According to r2SCAN, CaLaNiRh in Amm2 has a mean interband ε2 from 800 to 2500 nm of 39.

According to r²SCAN+U shifted to the HSE06 gap, Rb2SrNiF6 in Fm-3m has a refractive index at long wavelengths of 1.48, an electronic permittivity of 2.19, a refractive index at 589 nm of 1.49, a Abbe number of 88, an onset of direct absorption at 1 per μm of 6.78 eV and a theoretical onset above band gap of 0.26 eV.

At the r2SCAN level, Al3PtMg3Ge2 in P-62m shows an elastic constant (C11) of 156 GPa, an elastic constant (C12) of 51.5 GPa, an elastic constant (C13) of 58.9 GPa, an elastic constant (C33) of 151 GPa and an elastic constant (C44) of 48.5 GPa.

According to r2SCAN, ordered Cu2Ga0.5Al0.5 in C2/m has an elastic constant (C44) of 98.8 GPa, an elastic constant (C55) of 59.8 GPa, an elastic constant (C66) of 99.8 GPa, an elastic constant (C15) of 5.2 GPa, an elastic constant (C25) of -2.5 GPa and an elastic constant (C35) of 1.9 GPa.

At the r2SCAN level, Pt6RuNb2 in C2/m shows a field gradient Vzz (Nb) of 1.78 ×10²¹ V/m², a field gradient's asymmetry (Nb) of 0.90, a quadrupole coupling size (Nb) of 13.8 MHz, a highest NQR line (Nb) of 2.14 MHz, a field gradient Vzz (Ru) of -5.31 ×10²¹ V/m² and a field gradient's asymmetry (Ru) of 0.33.

According to r²SCAN+rVV10, AgTe5 in Cmcm (remark: metallic, and in good metals electrons carry most of the heat) has an electronic thermal conductivity by Wiedemann Franz at 300 K (PBEsol) of 22 W/(m K), a bulk over shear modulus of 3.95, a longitudinal sound speed of 3.14 km/s, a transverse sound speed of 1.37 km/s, a mean sound speed of 1.54 km/s, a Debye temperature of 149 K and a minimum lattice thermal conductivity of 0.34 W/(m K).

At the r2SCAN level, Zn2Pd8S in Immm shows a mean interband ε2 from 800 to 2500 nm of 40.

According to r2SCAN, C14 Laves phase Ru2Tm has a net moment without 4f moments of 0.15 μB per formula unit, a magnetisation without 4f moments of 0.034 T and a spin polarisation at Fermi level percent without 4f moments of -10.

At the r2SCAN level, Sr2RhPdZn in Imm2 shows a mean Bader basin volume (Sr) of 19.8 Å³, a mean Bader basin volume (Rh) of 28.2 Å³, a mean Bader basin volume (Pd) of 27.5 Å³ and a mean Bader basin volume (Zn) of 20.7 Å³.

According to r2SCAN, Ca2NF (calcium nitride fluoride) in I4_1/amd has a mean Bader basin volume (Ca) of 12.7 Å³, a mean Bader basin volume (N) of 20.5 Å³ and a mean Bader basin volume (F) of 15.3 Å³.

At the r2SCAN level, Co8YCa3P8 in P4/mmm shows a states at the Fermi level of 0.41 per eV per atom.

At the r2SCAN level, Ca2Pd3AuSi4 in P-4m2 shows an electrons per atom (filled shells, Pd 4d) of 9.3, a band centre from the Fermi level (filled shells, Pd 4d) of -3.81 eV, an electrons per atom (filled shells, Au 5d) of 9.6, a band centre from the Fermi level (filled shells, Au 5d) of -5.72 eV, an electrons per atom (filled shells, Si 3p) of 3.2 and a band centre from the Fermi level (filled shells, Si 3p) of -3.52 eV.

According to r2SCAN, GaIr4Sc5 in P4/mmm has a volume of 17.0 Å³ per atom.

According to HSE06, ZrTlS2F in P2_1/m has a theoretical least direct gap of 1.90 eV, a theoretical band gap with spin-orbit coupling of 1.88 eV and a theoretical least direct gap with spin-orbit coupling of 1.88 eV.

At the r²SCAN shifted to the HSE06 gap level, FeGa2S4 (iron thiogallate) in I-4 shows a refractive index at 589 nm (across c) of 2.30 and a refractive index at 589 nm (along c) of 2.27.

At the r2SCAN level, Cs2NaRuF6 in Fm-3m shows a volume of 16.8 Å³ per atom.

At the r²SCAN+rVV10 level, Cd2MgSe2S in Cmc2_1 shows a gap slope with pressure of 54.6 meV/GPa, a theoretical gap slope with log volume of -3.04 eV, a theoretical least direct gap slope with log volume of -3.04 eV and a hydrostatic bulk modulus of 55.7 GPa.

According to r2SCAN, IrTi6As2 in P-62m has a bulk modulus of 145 GPa.

At the r2SCAN level, PdRu4Sc5 in P4/mmm shows a bulk modulus of 144 GPa.

At the r²SCAN shifted to the HSE06 gap level, Ho3SbO3 in C2/m shows a refractive index at long wavelengths of 2.83, an electronic permittivity of 8.02, a refractive index at 589 nm of 3.07, a birefringence at long wavelengths of 0.598, a birefringence at 589 nm of 0.531 and an onset of direct absorption at 1 per μm of 1.61 eV.

At the r²SCAN+rVV10 level, Ba2S3 in I4_1md shows a hole mass (in the ab plane) of 0.91 m_e and a hole mass (along c) of 38 m_e.

According to r2SCAN, clinopyroxene ZnCaGe2O6 has a bulk modulus of 108 GPa.

At the r2SCAN level, Pd2AuIn in Fm-3m shows a plasma frequency of 7.43 eV, a rms Fermi velocity of 9.97 ×10⁵ m/s and a resistivity times mean free path of 8.96 ×10⁻¹⁶ Ω m².

According to r2SCAN, La3CuAu2In3 in P-62m has a nearest neighbours (Cu–In) of 2.79 Å, a nearest neighbours (Au–In) of 3.08 Å and a nearest neighbours (La–Au) of 3.16 Å.

At the r2SCAN level, Ta3BiK4O12 in Im-3m shows a distance to the next valence band of 0.00 eV.

At the r2SCAN level, Hf4CuN3 in R-3m shows a wavelength (dip in reflectance) of 520 nm and a reflectance (dip in reflectance) of 55 %.

At the r2SCAN level, AlNiEr in P-62m shows an interband ε2 (0.5 eV) of 49, an interband ε2 (0.75 eV) of 40, an interband ε2 (1 eV) of 30, an interband ε2 (1.25 eV) of 25, an interband ε2 (1.5 eV) of 15 and an interband ε2 (2 eV) of 20.

According to r²SCAN+U, Cs2WOF5 in I4mm has a Curie Weiss temperature of -0.28 K.

At the r²SCAN+rVV10 level, AuLaTe2 in P-42_1m shows an electrons per atom (filled shells, La 5d) of 2.0, an electrons per atom (filled shells, La 4f) of 0.2, a band centre from the valence band top (filled shells, La 4f) of -1.32 eV, an electrons per atom (filled shells, Au 5d) of 9.8, a band centre from the valence band top (filled shells, Au 5d) of -3.50 eV and an electrons per atom (filled shells, Te 5s) of 1.7.

At the r2SCAN level, NpCeLi2Se4 in P2/m shows a sizes of spin moments (with spin-orbit coupling, Ce) of 1.02 μB, a sizes of spin moments (with spin-orbit coupling, Np) of 3.59 μB and a net spin moment (with spin-orbit coupling) of 4.87 μB per formula unit.

According to r²SCAN+U, NiZnLa2O6 in R-3 has a field gradient Vzz (O) of 11.3 ×10²¹ V/m², a field gradient's asymmetry (O) of 0.05, a quadrupole coupling size (O) of 7.02 MHz and a highest NQR line (O) of 2.11 MHz.

At the r2SCAN level, Ca2YPt4Ga3 in P-4m2 shows an electrons per atom (filled shells, Ga 4p) of 2.4 and a band centre from the Fermi level (filled shells, Ga 4p) of -3.25 eV.